formula, system, method, remark, result
BAs (F-43m) with O on 1.56% of the As sites (5.7×10²⁰ cm⁻³), "periodic array of neutral dopants, at the undoped r2SCAN lattice, site symmetry mm2, no spin-orbit coupling", r²SCAN, "not checked against measurements; another form is close in energy, and other methods may prefer it", magnetic moment per dopant 1 μB; magnetic moment on O 0.03 μB; magnetic moment on O's neighbors 0.41 μB
"Ce-doped α-Ga2O3 (space group R-3c), 1.56% Ce on the Ga sublattice, 6.5×10²⁰ cm⁻³", "without spin-orbit coupling, periodic arrangement of neutral dopant atoms, undoped bulk r2SCAN cell dimensions", r²SCAN, "not checked against measurements; dopant states pin the Fermi level, so the carrier count is an estimate", magnetic moment per dopant 0.88 μB; magnetic moment on Ce 0.79 μB; magnetic moment on Ce's neighbors -0.03 μB
GaP (F-43m) with O on 6.25% of the P sites (1.5×10²¹ cm⁻³), "periodic array of neutral dopants, at the undoped r2SCAN lattice, no spin-orbit coupling", TASK on r2SCAN geometries, not checked against measurements, magnetic moment per dopant 0.82 μB; magnetic moment on O -0.01 μB; magnetic moment on O's neighbors 0.26 μB
rutile GeO2 (P42/mnm) with Ta on 6.25% of the Ge sites (2.2×10²¹ cm⁻³), "periodic array of neutral dopants, at the undoped r2SCAN lattice, no spin-orbit coupling", r²SCAN, "not checked against measurements; dopant states pin the Fermi level, so the carrier count is an estimate", magnetic moment per dopant 0.92 μB; magnetic moment on Ta 0.64 μB; magnetic moment on Ta's neighbors -0.05 μB
AlN (P63mc) with C on 6.25% of the Al sites (3.0×10²¹ cm⁻³), "periodic array of neutral dopants, at the undoped r2SCAN lattice, site symmetry m, no spin-orbit coupling", HSE06 on r2SCAN geometries, not checked against measurements, magnetic moment per dopant 1 μB; magnetic moment on C 0.45 μB; magnetic moment on C's neighbors 0.09 μB
"MgZnO2, Pmc2₁ phase, with 12.5% of Zn replaced by Sb (2.6 × 10^21 cm^-3)", "ordered (non-random) alloy, ordered array of neutral dopants, undoped-host r2SCAN cell, site point group Cs, SOC off", TASK on r2SCAN geometries, "not checked against measurements; the host is distorted throughout the cell; another form is close in energy, and other methods may prefer it", magnetic moment per dopant 1 μB; magnetic moment on Sb 0.41 μB; magnetic moment on Sb's neighbors 0.21 μB